Calculated properties

C14 HfFe$_2$(10$\bar{1}$0) surface, 4.2 Å thick layer; r2SCAN; electronic DOS in a window of about ±0.2 eV centered on the Fermi energy: 0.909 states/eV per atom; near-E$_F$ spin polarization: -28.87 %; largest local magnetic moment (spin contribution): 2.934 μ_B
Sr2LuNbO6 [P21/c], (010) surface, 5.8 Å film; PBEsol; ionization potential (IP): 4.81 eV
HfCrFeAl [F$\bar{4}$3m]; MACE-MPA-0 (machine-learned potential) (remark: without LO-TO splitting); top zone-centre optical mode: 280 cm⁻¹
FeCo$_4$PtNi$_6$ [Immm]; EAM (force field); V/N: 11.2 Å³/atom
Ge10Si5C [P1], neutral Ge vacancy (site 4 of 10), 32-atom cell, from the pure elements; rev-vdW-DF2 (remark: doubtful: it includes the strain energy of another functional's geometry); defect formation energy: 2.03 eV
La$_5$PtZn$_4$(110) surface [P4/mmm], 10.5 Å thick layer; HSE06; electronic DOS in a window of about ±0.2 eV centered on the Fermi energy: 0.651 states/eV per atom
FeCo$_3$PtNi$_3$ [R$\bar{3}$m], Mn-on-Fe substitution (MnFe), 1/4 substitution; r2SCAN; unit-cell parameter a: 5.058 Å; lattice constant c: 12.52 Å; ⟨d⟩ from the doped site to its 12 NNs: 2.567 Å; change in average atomic volume: 0.486 %
NaMgCuF$_6$(11$\bar{2}$0) surface [P312], 7.7 Å thick layer; HSE06 (remark: doubtful: the run may have ended in a false, metastable or unconverged electronic or spin state); E$_{surf}$: 0.72 J m-2
Ti$_3$Zn$_2$N [P4$_1$32], neutral Ti vacancy (VTi), 24-atom simulation cell; r2SCAN; electronic DOS in a window of about ±0.4 eV centered on the Fermi energy: 0.802 states/eV per atom
Hf4C2AsSe [P-6m2]; v2-sregTM; theoretical energy gap: 0.00 eV
Nb$_6$Ta$_5$Ti [Immm]; r2SCAN; density: 11.63 g/cc; average nearest-neighbor distance: 2.848 Å; unit-cell parameter a: 4.653 Å; b-axis lattice constant: 6.604 Å; lattice constant c: 14.03 Å; average distance between Ta and its 8 nearest neighbours: 2.855 Å
La$_2$AsBi(10$\bar{1}$0) surface [R$\bar{3}$m], 7.7 Å thick layer; PBEsol; electronic DOS in a window of about ±0.2 eV centered on the Fermi energy: 0.335 states/eV per atom
MnNi5Sb [P4/mmm], Fe substituting for Mn, 1 in 4; PBEsol; unit-cell parameter a: 3.523 Å; lattice constant c: 7.145 Å; ⟨d⟩ from the doped site to its 12 NNs: 2.469 Å; change in average atomic volume: -0.050 %
4Hb-TaS2 [P63/mmc], V substituting for Ta (site 1 of 2), 1 in 12; HSE06+D3(BJ); largest local magnetic moment (spin contribution): 2.083 μ_B
Na$_2$LaTcN$_4$ [C2]; PBEsol; unit-cell parameter a: 7.592 Å; lattice constant c: 5.369 Å; density: 4.098 g/cc; average nearest-neighbor distance: 2.036 Å; average distance between Tc and its 4 nearest neighbours: 1.803 Å
Na$_2$CdSnS$_4$(100) surface [I$\bar{4}$], 9.7 Å thick layer; HSE06; electron affinity (EA): 3.32 eV
La$_3$In$_3$Ga [P$\bar{1}$], neutral La vacancy (VLa) (8-fold site), 28-atom simulation cell; r2SCAN; mean radial displacement of the defect's first coordination shell (positive outward): 0.015 Å; max. displacement of host atoms: 0.352 Å
Ba$_2$CaAu [P4/mmm], Zn-on-Au substitution (ZnAu), 1/8 substitution; PBEsol; substitution energy: 1.06 eV
Ni8Cu [I4/mmm], (110) surface, 10.4 Å film; PET-OMat-S (machine-learned potential); E$_{surf}$: 2.47 J m-2
MgSiPAs(010) surface [Cc], 8.3 Å thick layer; HISS; electron affinity (EA): 4.11 eV
Co$_3$CdN [Pm$\bar{3}$m], C-on-N substitution (CN), 1/7 substitution; r2SCAN; substitution energy: 0.48 eV
Ga$_3$PAs$_2$(010) surface [Cmc2$_1$], 10.2 Å thick layer; HSE06; theoretical minimum direct band gap: 1.856 eV
Hf$_6$PtAl$_2$ [P$\bar{6}$2m], neutral H at an interstitial site (H$_\text{i}$), 27-atom simulation cell; PBEsol; electronic DOS in a window of about ±0.4 eV centered on the Fermi energy: 0.763 states/eV per atom
CrRh$_6$Ga [P4/mmm], neutral Cr on the Ga site (CrGa), 32-atom simulation cell; PBEsol; electronic DOS in a window of about ±0.4 eV centered on the Fermi energy: 0.932 states/eV per atom; near-E$_F$ spin polarization: 11.42 %; total spin magnetic moment of the cell: 2.016 μ_B; largest local magnetic moment (spin contribution): 1.038 μ_B